wurtzite AlN [P63mc], +2.4% biaxial strain in the (0001) plane / HSE06@PBE / calculated band gap 5.02 eV; vs lab value: unstrained AlN (2H, P63mc): band gap = 6.2 eV (direct)
iron arsenic sulfide [P21/c, no. 14], (001) biaxial strain, ε_∥ = -2.25%, ε_⊥ = 0 / HSE06 (remark: doubtful: the k-points may have missed a band edge, or a crossing of bands) / calculated band gap 1.58 eV; vs lab value: unstrained FeAsS (P21/c): band gap = 0.78 eV
Ba2PCl [R-3m, no. 166], +4.5% [1-100] uniaxial strain / HSE06@PBE / calculated band gap 1.63 eV
Nb2SrBa3O9 [P-3m1, no. 164], -2% [0001] uniaxial strain / PBE / calculated band gap 2.89 eV
HgZnO2 [P3m1] / B3LYP / calculated band gap 0.00 eV
RuW [P4/mmm, no. 123] / r2SCAN+rVV10 / calculated band gap 0.00 eV; vs lab value: RuW (phase not stated): band gap = 0 eV (a metal, no gap)
Ag3AsSe3 [R3c, no. 161], (0001) biaxial strain, ε_∥ = +1.5%, ε_⊥ = 0 / PBEsol / calculated band gap 0.57 eV
Al7Ni [I4/mmm, no. 139], under biaxial strain of +3.6% in the (001) plane / LDA / calculated band gap 0.00 eV
phenacite-type germanium nitride / PBE / calculated band gap 1.59 eV
NbHf2TiO8 [Cmmm, no. 65], under biaxial strain of +0.8% in the (001) plane / PBEsol / calculated band gap 0.00 eV
GeSb2Se4, freestanding sheet / HSEsol / calculated band gap 0.36 eV
BiPbSbTe4 [I-4m2, no. 119] / PBEsol / calculated band gap 0.00 eV
CrTi4N5 [R-3m, no. 166] / WC / calculated band gap 0.00 eV
Na2PtCl6 [Fm-3m] / PBE0@PBE / calculated band gap 3.68 eV
Sr3Sc3In2C2 [P-4m2] / PBEsol / calculated band gap 0.00 eV
Sr2SiMnO6 [P-3m1] / PBEsol (remark: not the ground state) / calculated band gap 1.33 eV